DFT results

With DFT (r2SCAN), we obtain for Pt$_4$Ag$_2$Au$_5$ (space group P$\bar{1}$, no. 2) a Fermi-level DOS projected onto Pt 5d orbitals (per eV per Pt atom) of 0.58, a Fermi-level DOS projected onto Ag 4d orbitals (per eV per Ag atom) of 0.050 and a Fermi-level DOS projected onto Au 5d orbitals (per eV per Au atom) of 0.099. With DFT (r2SCAN), we obtain for TaCuAu$_2$ (space group P4mm, no. 99) a Fermi-level DOS projected onto Ta 5d orbitals (per eV per Ta atom) of 1.32, a Fermi-level DOS projected onto Cu 3d orbitals (per eV per Cu atom) of 0.19 and a Fermi-level DOS projected onto Au 5d orbitals (per eV per Au atom) of 0.13.